Calculated properties

At the HSE level, AgZn<sub>2</sub>ScO<sub>4</sub> (P-3m1) shows a calculated band gap E<sub>g</sub> of 2.82 eV.
At the HSE level, YRu<sub>2</sub>Sb (Fm-3m) shows a calculated band gap E<sub>g</sub> of 0.18 eV.